Computed values

formula  method  remark  log10(k_1/s⁻¹), forward step, T = 200 °C  log10(k_1/s⁻¹), forward step, T = 300 °C  log10(k_1/s⁻¹), forward step, T = 400 °C  log10 of the reverse rate coefficient in s⁻¹ per surface site at 300 °C, for unit coverages of the reacting species
reaction Al(N(CH3)2)I* → AlI* + N(CH3)2* on Al/Cu-terminated θ-CuAl2(101)  harmonic transition-state theory on optB88-vdW//rev-vdW-DF2  the same calculation in rev-vdW-DF2 missed its lab check on barriers  6.2  7.4  8.3  9.1